rev-vdW-DF2 gives the band of the antisymmetric C-H stretch of CH2 bonded to C and O (the lower in wavenumber of 2 such; one mode per cell) at the reacting site after the step O-HfCl3* + glycol → O-HfCl2(OCH2CH2OH)* + HCl (earlier: HfCl4 binds at O-H and loses Cl as HCl) on alpha-cristobalite SiO₂ (101) surface carrying 4.9 × 10¹⁴ single silanols/cm² (cell covering 1.6 square nanometres) (remark: the product may have lower forms) a mean internuclear distance r of the bonds taking part in the stretch of 1.105 Å.
RPBE on r²SCAN geometries gives dissolved Bi in TaC in Fm-3m (rich limits set by the pure elements or spontaneous vacancies, ignoring other compounds) (remark: the same calculation in r2SCAN missed its lab check; may not be converged with the cell's size; this route is in doubt) an activation energy for C-vacancy-mediated diffusion at equilibrium under Ta-rich conditions, referenced to the most stable site of 6.35 eV and a Q (V_C mechanism, equilibrium, C-rich, from the most stable site) of 7.60 eV.
DD-r²SCAN predicts that F on O's site next to interstitial H in wurtzite ZnO in P63mc (net spin 1 μB at charge +1 and 0 μB at charge 0) (remark: one charge is never the lowest (negative U); the pair isn't bound at some charges; such values missed their lab check) has a vertical PL energy, conduction band electron captured by the defect at q = +1 of 0.36 eV, a Franck-Condon photoionization energy for electron release from charge 0 of 3.10 eV, a vertical emission energy for radiative capture of a hole by the defect in charge state 0 of 0.25 eV and a vertical excitation energy from the VBM to the defect level, initial charge state +1 of 2.99 eV.
DD-PBE0 on HSE06 geometries predicts that a B–H defect pair (B_Al–Hᵢ) in wurtzite aluminum nitride in #186 (charge 0, spin 1/2, about Cs symmetry, nucleus: N with 1 B at 1.60 Å and 3 Al at 1.92 to 1.93 Å, 1.6 Å from the atom with the most spin, mean of 2 alike) (remark: this charge is never the stable one) has an isotropic part of the nitrogen-14 hyperfine tensor of 8.62 MHz, a dipolar hyperfine coupling T of ¹⁴N (A∥ = A_iso + 2T) of 2.45 MHz, an e²Qq/h (¹⁴N) of 1.53 MHz and a Voronoi spin population of the atom of 0.048 electrons.